DFT (PBE) run on CsI (P6₃/mmc) finished: calculated Eg^dir = 3.79 eV; vs measured: CsI (B2 (CsCl-type), Pm-3m): band gap = 6.3 eV
hybrid DFT (HSE06) run on Al₄CO₄ (Cc) finished: calculated Eg^dir = 5.07 eV
DFT (r2SCAN) run on Al2S3 (Cc) finished: calculated Eg^dir = 3.53 eV; vs measured: Al2S3 (α, P61): band gap = 4.1 eV (300 K)
DFT (PBE) run on SrCN₃H₃ (P6₃/m) finished: calculated Eg^dir = 3.23 eV
hybrid DFT (HSE06) run on inverse spinel NiMn₂O₄ (P4₁22) finished: calculated Eg^dir = 2.41 eV, mass per unit volume = 5.25 g/cc
hybrid DFT (HSE06) run on K₂NaAlH₅ (Pmm2) finished: calculated Eg^dir = 0.82 eV
hybrid DFT (HSE06) run on NaYO₂ (I4₁/amd) finished: calculated Eg^dir = 5.96 eV
HSEsol run on AgBS₂ (R3) finished: calculated Eg^dir = 3.20 eV, mass per unit volume = 2.89 g/cc, ΔE vs. competing phases = 41 meV per atom
hybrid DFT (HSE06) run on KMnFeAs₂ (I4̄m2) finished: calculated Eg^dir = 1.16 eV
DFT (r2SCAN) run on TlPbLaSe₆ (I4cm) finished: calculated Eg^dir = 1.24 eV
hybrid DFT (HSE06) run on Sr₃PtI₄ (P6₃/m) finished: calculated Eg^dir = 0.29 eV
DFT (r2SCAN) run on AgCrTiS₄ (Imma) finished: calculated Eg^dir = 0.11 eV
r2SCAN0 run on orthorhombic perovskite NaMgF₃ finished: calculated Eg^dir = 10.89 eV, mass per unit volume = 3.18 g/cc, ΔE vs. competing phases = -24 meV per atom; vs measured: density = 3.058 g/cm³ (neighborite, perovskite type, Pcmn, X-ray density)
hybrid DFT (HSE06) run on CuN₃ (I4₁/amd) finished: calculated Eg^dir = 2.35 eV; vs measured: CuN3 (I41/a): band gap = 4.17 eV
hybrid DFT (HSE06) run on BaThO3 (Pnma) finished: calculated Eg^dir = 5.54 eV
hybrid DFT (HSE06) run on KInTe₂ (I4/mcm) finished: calculated Eg^dir = 2.02 eV